Simulation summary

Calculations on RbNa$_2$Au$_3$Sb$_2$ [R$\bar{3}$m] with DFT-HSE06 yield a formation energy of -0.5 eV per atom.

With PET-OMat-S (machine-learned potential), we obtain for Pd$_6$AuSb$_2$ [C2/m] a volume of 17 Å³ per atom.

Calculations on Bi3Se4 [R-3m] with r2SCAN+rVV10 yield a theoretical band gap of 0.0 eV.

With r2SCAN+rVV10, we obtain for a sheet of Sc2Se3 [R-3m] (1 layer) a theoretical band gap of 1.8 eV. As measured, bulk Sc2Se3 (Fddd) has a band gap of 2.13 eV.

Calculations on the neutral point defect $\mathrm{V_{Si}}$ (site 3 of 6) in SnSi$_6$CGe$_6$ [P1] (28-atom supercell) with DFT-r2SCAN yield a density of states within about 0.4 eV of the Fermi level of 0.190 states/eV per atom.

Calculations on a (1 0 0)-oriented surface of Pt$_3$In [I4/mmm] (4.1 Å thick film) with MS-B86bl yield a work function of 4.9 eV.

With MS1, we obtain for a (1 0 0)-oriented surface of BaTiNiAs$_2$ [I$\bar{4}$m2] (12.0 Å thick film) a work function of 3.7 eV.

With PBEsol+DMFT, we obtain for the point defect $\mathrm{Ge_{Al}}$ in NbCo$_4$Al [F$\bar{4}$3m] (1/4 substitution) a largest lasting moment of a d shell in the paramagnet of 0.307 μB and a largest instantaneous moment of a d shell of 1.751 μB.

Calculations on S substituting for N (site 2 of 2) in CaSiN2 [Pna21] (1 in 16) with DFT-HSE06 yield a theoretical widest gap near the Fermi level of 4.061 eV and a theoretical gap between filled and empty levels of 0.000 eV. Experimentally, undoped CaSiN2 (orthorhombic, Pbca) has an optical gap of 4.16 eV (powder, diffuse reflection spectrum).

With DFT-r2SCAN, we obtain for Zr$_3$Ta$_3$NiGe$_2$ [P$\bar{6}$2m] a formation energy of -0.3 eV per atom.

Calculations on SrCaPd$_2$P$_2$ [Pmm2] with DFT (LDA) (remark: doubtful: it includes the strain energy of another functional's geometry) yield an energy of mixing from CaPdP and SrPdP in the Pmc21 structure of 12.23 meV/atom.

With WC, we obtain for a (10$\bar{1}$0)-oriented surface of Sc$_4$Rh$_2$CuZn [R$\bar{3}$m] (3.9 Å thick film) (remark: doubtful: it includes the strain energy of another functional's geometry) a surface energy of 1.8 J/m².

With r2SCANh, we obtain for neutral antisite vanadium on the Y sublattice in scheelite-type YVO$_4$ [I4$_1$/a] (24-atom supercell) (remark: doubtful) a theoretical widest gap near the Fermi level of 2.295 eV. Experiment gives undoped YVO4 (I41/amd) a band gap of 3.7 eV (phosphor host, Eu activated).

With DFT-HSE06, we obtain for CuGePSe [R3m] (remark: doubtful: it includes the strain energy of another functional's geometry) a formation energy of -0.2 eV per atom.

Calculations on the point defect $\mathrm{In_{Pd}}$ in CaPdSi [P2$_1$/c] (1/8 substitution) with DFT-PBEsol yield a density of states within about 0.4 eV of the Fermi level of 0.389 states/eV per atom.

Calculations on a thin (100)-oriented layer of Rb$_2$AuCuTe$_2$ (≈8-Å-thick layer with the outermost Rb substituted by Cs, indices in the ordered crystal's lattice basis) with HISS yield an ionization potential of 4.0 eV.

With DFT-r2SCAN, we obtain for a (10$\bar{1}$1)-oriented surface of SnGe [P6$_3$/mmc] (10.9 Å thick hydrogen-passivated film) a theoretical band gap of 0.8 eV.

Calculations on a neutral Ca vacancy (site 2 of 3) in Ca5As4P4 [C2/m] (26-atom cell) with HISS (remark: doubtful) yield a theoretical gap between filled and empty levels of 0.517 eV.

With DFT-r2SCAN, we obtain for Zn substituting for Al in Sc2GaAlN4 [Cm] (1 in 4) a theoretical widest gap near the Fermi level of 2.416 eV and a theoretical gap between filled and empty levels of 0.000 eV.

Calculations on the (100) surface of NiFe [P4/nmm] (7.3 Å film) with DFT-r2SCAN (remark: doubtful: it includes the strain energy of another functional's geometry) yield a surface energy of 2.5 J/m².

Calculations on K2Na2Ag2SbBi [Pm] with WC (remark: doubtful: it includes the strain energy of another functional's geometry) yield an energy of mixing from Na4Ag2SbBi and K4Ag2SbBi in the Amm2 structure of 23.48 meV/atom.

Calculations on VMo$_4$GeSi$_2$ [I4/mcm] with HSEsol yield a density of states within about 0.4 eV of the Fermi level of 0.415 states/eV per atom.

With DFT-PBEsol, we obtain for the neutral point defect $\mathrm{V_{Ti}}$ in TiCoPtAl [R3m] (32-atom supercell) (remark: doubtful: the moment doesn't fit the electron count, so bands are partly filled on this k-mesh) a net spin moment of the cell of 5.214 μB and a largest spin moment on one atom of 1.312 μB.

Calculations on the neutral point defect $\mathrm{Ag_{Pt}}$ in CaPt$_4$Ag [F$\bar{4}$3m] (24-atom simulation cell, with respect to the elemental phases) with BLYP (remark: doubtful: it includes the strain energy of another functional's geometry) yield a formation energy of 1.0 eV.